First-principles data

MgCoZn [Imma] was studied in r2SCAN, where its zz component of the Mg electric-field-gradient tensor in its principal axis system equals 0.86 ×10²¹ V/m², its (Vxx − Vyy)/Vzz at the Mg site equals 0.74, its size of the Mg NMR quadrupolar coupling CQ equals 4.14 MHz, its Mg NQR frequency ν_NQR (highest line) equals 1.14 MHz, its zz component of the Co electric-field-gradient tensor in its principal axis system equals 2.16 ×10²¹ V/m² and its (Vxx − Vyy)/Vzz at the Co site equals 0.73.
YAuSnTe3 [Cmcm] was studied in HSE06, where its calculated min. direct gap equals 1.18 eV, its bandgap calculated with spin–orbit coupling (SOC) equals 0.16 eV and its calculated Eg^dir (with SOC) equals 1.08 eV.
LaSc₅Al₃ [P6₃/mcm] was studied in r2SCAN, where its formation energy per atom equals -0.30 eV/atom.
Sc₅CuIn₄ [P4/mmm] was studied in r2SCAN, where its avg. Bader charge (Sc) equals 1.33 e, its avg. Bader charge (Cu) equals -1.58 e and its avg. Bader charge (In) equals -1.27 e.
Within r2SCAN, Ag₂CuPtO₄ [P2/m] is found to have an average on-site plus induced spin moment μs per Cu of 0.75 μ_B.
TlSrCl3 [Cmcm] was studied in r2SCAN+rVV10, where its electron effective mass m* equals 0.57 m₀.
Pd3Cu7 [C2/m] was studied in r2SCAN, where its avg. Bader charge (Pd) equals -0.35 e and its avg. Bader charge (Cu) equals 0.15 e.
FePt [I4₁/amd] was studied in r2SCAN, where its bandgap calculated with spin–orbit coupling (SOC) equals 0.00 eV. Experiment gives FePt (P4/mmm) a band gap of 0 eV (metallic, no gap).
Sr₄CeTh₃P₈ [R3̄m] was studied in r2SCAN+rVV10, where its electron DOS effective mass equals 16 m₀, its CB effective density of states at 300 K equals 1.6e+21 cm⁻³, its CB1–CB2 separation equals 0.00 eV, its effective mass of holes equals 0.73 m₀, its m*_DOS,h equals 1.2 m₀ and its effective valence band density of states (300 K) equals 3.4e+19 cm⁻³.
Within r2SCAN, PtCuZn4 [C2/m] is found to have a formation energy per atom of -0.28 eV/atom.
Within r2SCAN, Pt₄Zn₃In [I4/mmm] is found to have an avg. Bader charge (Pt) of -0.72 e, an avg. Bader charge (Zn) of 0.65 e and an avg. Bader charge (In) of 0.94 e.
Within r2SCAN, Eu₃UO₆ [R3̄] is found to have a bare plasma frequency ωpl of 0.30 eV, a r.m.s. Fermi speed of 0.22 ×10⁵ m/s, an interconnect figure of merit ρλ of 132 ×10⁻¹⁶ Ω m², a minimum plasma frequency of 0.28 eV, an ωp,max of 0.31 eV and a ρλ product along the best axis of 126 ×10⁻¹⁶ Ω m².
Mg₇Pd₂In₂ [Immm] was studied in r2SCAN, where its number of electrons in occupied 4d states per Pd atom equals 9.6, its centroid of the occupied Pd 4d PDOS (EF = 0) equals -3.40 eV, its number of electrons in occupied 5s states per In atom equals 1.5, its centroid of the occupied In 5s PDOS (EF = 0) equals -5.67 eV, its number of electrons in occupied 5p states per In atom equals 3.2 and its centroid of the occupied In 5p PDOS (EF = 0) equals -2.52 eV.
Within r2SCAN, NaLa₂(CO₃)₃F [P6̄m2] is found to have a bulk modulus B of 98 GPa.
Ca₂CuGa₇ [P4mm] was studied in r2SCAN, where its bare plasma frequency ωpl equals 5.06 eV, its r.m.s. Fermi speed equals 9.63 ×10⁵ m/s, its interconnect figure of merit ρλ equals 19.6 ×10⁻¹⁶ Ω m², its minimum plasma frequency equals 2.07 eV, its ωp,max equals 6.02 eV and its ρλ product along the best axis equals 14.1 ×10⁻¹⁶ Ω m².
Within r2SCAN, Y₂IrGeSi [C2/m] is found to have a formation energy per atom of -1.07 eV/atom.
Within r2SCAN, SrCu₂ZnAl [Imm2] is found to have a V/N of 18.9 Å³/atom.
ordered CoPdAs₀.₅P₀.₅ [P4mm] was studied in r2SCAN, where its real part of the dielectric function at 633 nm equals 4.6 and its ε2 at 633 nm equals 17.
Li₄AlCr₃O₈ [P1̄] was studied in r2SCAN+U shifted to the HSE06 gap, where its long-wavelength limit of the optical refractive index n∞ equals 1.94, its high-frequency dielectric constant equals 3.75, its optical constant n at 589 nm equals 1.97, its zero-frequency electronic birefringence Δn(0) equals 0.126, its refractive-index anisotropy at 589 nm equals 0.138 and its Abbe value equals 40.
TiTa₆Nb₅ [Immm] was studied in r2SCAN, where its number of electrons in occupied 3d states per Ti atom equals 2.8, its centroid of the occupied Ti 3d PDOS (EF = 0) equals -1.24 eV, its number of electrons in occupied 5d states per Ta atom equals 4.0, its centroid of the occupied Ta 5d PDOS (EF = 0) equals -1.65 eV, its number of electrons in occupied 4d states per Nb atom equals 4.3 and its centroid of the occupied Nb 4d PDOS (EF = 0) equals -1.66 eV.
Within r2SCAN, Pd₁₂Zn₃In [P4/mmm] is found to have a number of electrons in occupied 5p states per In atom of 2.0 and a centroid of the occupied In 5p PDOS (EF = 0) of -3.63 eV.
La₃CO₂ [Immm] was studied in r2SCAN, where its zz component of the C electric-field-gradient tensor in its principal axis system equals 0.67 ×10²¹ V/m², its (Vxx − Vyy)/Vzz at the C site equals 0.55, its zz component of the O electric-field-gradient tensor in its principal axis system equals -0.21 ×10²¹ V/m², its (Vxx − Vyy)/Vzz at the O site equals 0.29, its size of the O NMR quadrupolar coupling CQ equals 0.129 MHz and its O NQR frequency ν_NQR (highest line) equals 0.038 MHz.
Within r2SCAN, RbKRhF₆ [P3m1] is found to have an avg. Bader charge (Rb) of 0.92 e, an avg. Bader charge (K) of 0.92 e, an avg. Bader charge (Rh) of 2.00 e and an avg. Bader charge (F) of -0.64 e.
Within r2SCAN, Ca₂Nb₂O₇ [P2₁] is found to have a single-crystal elastic constant C44 of 41.1 GPa, a single-crystal elastic constant C55 of 66.3 GPa, a single-crystal elastic constant C66 of 91.4 GPa, a single-crystal elastic constant C15 of -0.1 GPa, a single-crystal elastic constant C25 of -1.4 GPa and a single-crystal elastic constant C35 of -0.2 GPa.
Within r2SCAN, Mg₅Pd₂Au [Pbam] is found to have an imaginary part of the interband dielectric function at 3 eV of 5.9 and an imaginary part of the interband dielectric function at 5 eV of 2.8.
KBiSnI₆ [P312] was studied in HSE06, where its calculated min. direct gap equals 2.65 eV, its bandgap calculated with spin–orbit coupling (SOC) equals 1.66 eV and its calculated Eg^dir (with SOC) equals 1.68 eV.
Within r2SCAN+U, Na5NpO4 [C2/m] is found to have an interstitial electron count per f.u. of 0.33.
Within r2SCAN, Y₂MgAu [P4/mmm] is found to have a V/N of 25.1 Å³/atom.
LuMgAu₂ [Fm3̄m] was studied in r2SCAN, where its intensity reflection coefficient at 450 nm equals 49 %, its intensity reflection coefficient at 550 nm equals 75 %, its intensity reflection coefficient at 633 nm equals 84 % and its intensity reflection coefficient at 650 nm equals 85 %.
Sr3Mg4Ag4 [Immm] was studied in r2SCAN, where its zz component of the Mg electric-field-gradient tensor in its principal axis system equals -0.54 ×10²¹ V/m², its (Vxx − Vyy)/Vzz at the Mg site equals 0.21, its size of the Mg NMR quadrupolar coupling CQ equals 2.58 MHz and its Mg NQR frequency ν_NQR (highest line) equals 0.768 MHz.
ThAg2P2 [P-3m1] was studied in r2SCAN, where its average atomic basin volume of thorium from Bader analysis equals 21.4 Å^3, its average atomic basin volume of silver from Bader analysis equals 19.6 Å^3 and its average atomic basin volume of phosphorus from Bader analysis equals 22.4 Å^3.
CaYbGe₂N₄ [I4̄] was studied in r2SCAN, where its formation energy relative to the convex hull equals 54 meV/atom, its cohesive energy (E_coh) equals 4.66 eV/atom, its volumetric mass density equals 6.53 g/cm3 and its ΔHf (incl. SOC) equals -0.767 eV/atom.